Simulation summary

1. interstitial O in amorphous In-Ga-Zn oxide (In:Ga:Zn = 4:1:1), at a site where it rests at charge 0 as a peroxide ion, with O bonded to Zn at 2.08 Å, In at 2.16 Å, and O bonded to In at 2.18 Å, In at 2.31 Å, Zn at 2.36 Å, Fermi level at the conduction band minimum, against ½O2: DFT-HSE06 (remark: a learned potential made the glass; not checked against measurements, and a related check on crystals missed; one site in one model) E_f (q = -2) -0.47 eV
2. ferroelectric orthorhombic HfO2, Sr at the Hf position, charge -1, spin 1/2, about C1 symmetry, nucleus: Hf with 7 O at 2.02 to 2.27 Å, 4.0 Å from the atom with the most spin: DD-PBE0 on HSE06 geometries (remark: this charge is never the stable one; the electron may be partly the host's own; the isotropic part lacks core polarization) A_iso(¹⁷⁷Hf) 16.9 MHz, axial part (A∥ − A_iso)/2 of the ¹⁷⁷Hf hyperfine tensor 4.90 MHz
3. O vacancy with added H near the interface of Al2O3 on In0.5Ga0.5As(001) terminated by As, 1.0 Å deep in a-Al2O3 from interface 1 (top As-terminated (001) surface of In0.5Ga0.5As): HISS (remark: one site in one model; shallow levels aren't counted) most stable defect charge state with the Fermi energy at the valence-band maximum of In0.5Ga0.5As 1 e, q (EF at In0.5Ga0.5As CBM) -1 e
4. alpha-Al2O3, Ga at the Al position complexed with Cu at an interstitial site, charge +2, spin 1/2, about C1 symmetry, nucleus: O with 4 Al at 1.90 to 2.10 Å and 1 Cu at 2.00 Å, 2.0 Å from the atom with the most spin: DFT-HSE06 isotropic ¹⁷O HFCC -16.9 MHz, A_dip(¹⁷O) (A∥ = A_iso + 2A_dip) -8.55 MHz, quadrupolar coupling constant χ of oxygen-17 1.95 MHz, asymmetry of the EFG tensor 0.38, ∫(ρ↑ − ρ↓) dV over the atom's Voronoi cell 0.040 electrons, l = 0 projected spin population in the atom's PAW sphere 0.002 electrons
5. the aqueous cleavage of the Si-O bond of Si(OH)-O at a corner of the cage Si4O6, whose other corners bear H (a cluster model of SiO2) by water (helped by H3PO4), 3 further explicit waters, etchant at 1 mol/L, associative path: ωB97M-V/SMD//B3LYP-D4 (remark: this method missed its lab check) ΔG of the reactant complex vs. separated reactants (25 °C) 22.3 kJ mol⁻¹, ΔG‡(TS1) vs. separated reactants (Si–O formation, 25 °C) 48.1 kJ mol⁻¹, relative Gibbs energy of the intermediate adduct (25 °C, separated reactants taken as zero) 41.0 kJ mol⁻¹, Gibbs free energy ΔG at 25 °C of the second transition state, involving cleavage of the Si–O bond and 2 hydrogen transfers, referenced to infinitely separated reactants 63.0 kJ mol⁻¹, ΔG of the product complex vs. separated reactants (25 °C) -34.9 kJ mol⁻¹
6. silicon vacancy close to the Si(001)/HfSiO4 interface, 0.4 Å into the Si from interface 1, the upper (001) face of Si against HfSiO4, at a site bonded to 2 O + 2 Si: TASK (remark: one site in one model; shallow levels aren't counted; includes a wider rearrangement of the stack) stable charge state at the Si VBM 0.00 e, equilibrium defect charge for the Fermi level at EC of Si -2 e
7. 2H-AlN, Si at the Al position complexed with the N vacancy, spin state with total moment 1 μB for defect charge -1 and 0 μB for defect charge -2, metastable form of the defect at charge -1: DFT-HSE06 (remark: one charge is never the lowest (negative U); such energies were too low in their lab check) vertical optical emission energy, conduction band to defect, charge -1 before capture 0.11 eV, vertical optical transition energy for electron ionization at q = -2 2.09 eV, vertical emission energy for recombination of a valence band hole with the defect in charge state -2 3.50 eV, vertical excitation energy from the VBM to the defect level, initial charge state -1 5.49 eV
8. gas-phase dissociative ionization e⁻ + Rh(dmae) → Rh⁺ + dmae + 2 e⁻, dmae: 2-dimethylaminoethoxo: CCSD(T)//ωB97X-D3(BJ) (remark: not checked against measurements; a ground state's spin is unsure; an atom's spin-orbit lowering may be too small) thermochemical reaction threshold ΔE(0 K) 10.92 eV
9. BN (space group F-43m, No. 216), B on the N site, total spin moment of 1 μB in the -1 charge state and 0 μB in the -2 charge state: DFT-HSE06 (remark: such energies were too low in their lab check) vertical optical emission energy, conduction band to defect, charge -1 before capture 1.17 eV, vertical optical transition energy for electron ionization at q = -2 2.70 eV, vertical emission energy for recombination of a valence band hole with the defect in charge state -2 3.09 eV, vertical excitation energy from the VBM to the defect level, initial charge state -1 4.62 eV
10. clean Cu(111), band of the in-plane vibration of H bonded to three Cu (the higher in wavenumber of 2 such; one mode per cell) at the reacting site after the step aniline → NHPh* + H* (aniline dissociates at a bond to H), simulation cell of 0.9 nm²: rev-vdW-DF2 (remark: not checked against measurements; the product may have lower forms) infrared band strength per cell for out-of-plane polarisation 0.1 km/mol
11. first reaction intermediate formed when the OH⁻ ion cleaves the Ge-O bond of Ge(OH)-OGeOH (a model cluster for GeO) in aqueous solution, 3 further explicit waters, etchant at 1 mol/L, associative path; at this point: adduct: ωB97M-V/SMD//B3LYP-D4 Wiberg index of the scissile Ge–O bond to the leaving group 0.66, IAO charge on the central Ge atom 0.77 e, IAO-derived partial atomic charge on the O being displaced -0.90 e
12. initially clean Mo(100) with 1.3 Cl atoms added per nm², recoil ejection of MoCl from the surface, outward-normal kick to the whole MoCl group incl. shared ligands, 9 Mo-Mo and 1 Cl-Mo bonds to the surface, Mo 2.11 Å below the highest atom, 0.79 nm² cell, 0 K, single trajectory at 8.232 eV recoil: r²SCAN molecular dynamics net potential-energy increase ΔEp after 171.19 fs 6.69 eV, net potential-energy increase ΔEp after 220.31 fs 7.00 eV, net potential-energy increase ΔEp after 287.29 fs 6.95 eV
13. near-interface H interstitial at Al2SiO5 on GaN(0001), 2.4 Å into the GaN from interface 2, the N face, (000-1), of GaN against Al2SiO5, bonded to 1 Ga + 1 N at charge +1, bonded to 2 Ga at charge -1: TASK (remark: one site in one model; the same calculation in HSE06 missed its lab check) (+1/-1) charge transition level above the VBM of GaN 2.74 eV
14. bare rutile GeO2(110), etch step COF2(g) → COF (on 1 O) + F (on 1 Ge) (COF2 breaking its C-F bond), 1.07 nm² cell: RPBE//r²SCAN+rVV10 (remark: not checked against measurements; sensitive to the slab's thickness) activation energy from the adsorbed state 0.69 eV, transition state energy ETS referenced to the free reactants 0.83 eV, reverse activation energy 1.37 eV, overall energy barrier (largest rise from any state to a later one) 0.83 eV
15. an O vacancy near the interface of Al2O3 on Si(001), 1.0 Å into the amorphous Al2O3 from interface 2, the lower (001) face of Si against Al2O3, at a site bonded to 2 Al + 1 Si, Fermi level at the VBM of Si, against O2 molecules: HISS (remark: one site in one model; not checked against measurements) E_f (q = +1) 5.44 eV
16. the aqueous equilibrium [Zn(H2O)6]²⁺ + C7H4O3²⁻ ⇌ [Zn(C7H4O3)(H2O)4] + 2 H2O, ligand, in any protonation state: salicylate: ωB97M-V/SMD//B3LYP-D4 with no outer waters (remark: this method missed its lab check; the method's mean absolute error on like measurements is 9.3 log units) log stability constant (log₁₀ K) at 25 °C 18.4, ΔrG⦵(25 °C) -104.8 kJ mol⁻¹